Computed values

Ga₄Ir₂Mn in R3̄m by HSE12s -> calculated E_gap 0.0 eV
Al₅Ir₆Si in Cmmm by HSE06 hybrid DFT -> calculated E_gap 0.0 eV
BiCdBaF in P4/nmm by B3PW91 -> calculated E_gap 1.2 eV
CAl₄Cl₆O in R3m by DFT-LDA -> calculated E_gap 2.3 eV
TiCs₂I₃Cl₃ in Fmm2 by evGW0@r2SCAN -> calculated E_gap 3.7 eV
Sc₃InSTe₅ in Cm by HSE06 hybrid DFT -> calculated E_gap 0.8 eV
CoTa₈ in I4/mmm, -3% biaxial strain in the (001) plane by DFT (PBEsol) -> calculated E_gap 0.0 eV
Ba2Nb5O9 in P4/mmm, +3% biaxial strain in the (001) plane, other dimensions held by HSE06 hybrid DFT -> calculated E_gap 0.0 eV
PtCoFe₂La₂B₄ in C222, -1.5% uniaxial strain along [001] by HSE06 hybrid DFT -> calculated E_gap 0.0 eV
C₄H₁₀N₂Se₄ in P2₁/c by HSE06+D3(BJ) -> calculated E_gap 0.0 eV
Mn₄WNb in P3̄m1, +3% biaxial strain in the (0001) plane by HSE06 hybrid DFT -> calculated E_gap 0.0 eV
CoMo₄Nb in F4̄3m by PBEsol+DMFT (remark: not the ground state) -> calculated E_gap 0.0 eV
RbKCuP in P21/m by r2SCAN meta-GGA -> calculated E_gap 1.3 eV
C₄H₈N₂O₂Se in P1̄ by r2SCAN+rVV10 -> calculated E_gap 2.5 eV
CoNi2AuIn2 in P-4m2 by HSE06 hybrid DFT (remark: not the ground state) -> calculated E_gap 0.0 eV
LaGaAsBi in C222₁ by r2SCAN meta-GGA -> calculated E_gap 0.0 eV
C8H6N2O2S4 in P-1, at 1.5 GPa by r2SCAN meta-GGA -> calculated E_gap 1.1 eV
Cd₃SbBr₃ in Pm by BLYP -> calculated E_gap 0.4 eV
CoAl2Si2 in C2/m by DFT (PBEsol) -> calculated E_gap 0.0 eV
TiMg₂O₄ in Imma, at 16 GPa by HSE12 -> calculated E_gap 5.8 eV
CdBaCs₂As₂ in P4̄m2 by r2SCAN meta-GGA -> calculated E_gap 0.4 eV
CuNCO in Pm by HSE06 hybrid DFT -> calculated E_gap 2.2 eV
HfTiCo2B6 in C2/m, at 10 GPa by r2SCAN meta-GGA -> calculated E_gap 0.0 eV
Sn₆Mn₅ in Immm by DFT (PBEsol) (remark: not the ground state) -> calculated E_gap 0.0 eV